DFT results

Crystal & Space group & System & Theory & Remark & Result \\
\hline
In$_3$Hg$_3$Cs$_2$ & P$\bar{6}$m2, no. 187 & - & r2SCAN & - & magnetization M 0.00 μB per atom \\
CsClF$_4$ & Immm, no. 71 & - & HSE06 & - & calculated E$_g$ 5.47 eV \\
high-temperature cubic SnNi$_3$ & - & - & r2SCAN & - & magnetization M 0.00 μB per atom \\
AlRbSi & P4/nmm, no. 129 & - & r2SCAN+rVV10 & - & magnetization M 0.00 μB per atom \\
RuLiF$_4$ & P2$_1$/c, no. 14 & - & r2SCAN & the magnetic order is undecided & maximum on-site magnetic moment 0.63 Bohr magnetons; magnetisation μ$_{0M}$ 0.17 T; energy change from FM to the most stable non-FM ordering 0.0 meV per magnetic atom \\
ErSCl & Pmmn & - & PBE & - & V/N 30.4 Å³/atom \\
Ba2LaNbO6 & C2/m & - & PBEsol & - & volumetric mass density 6.32 g/cc \\
SnPt$_4$CoSe$_{12}$ & C2/m, no. 12 & ISPIN = 1 & r2SCAN+rVV10 & - & V/N 21.4 Å³/atom \\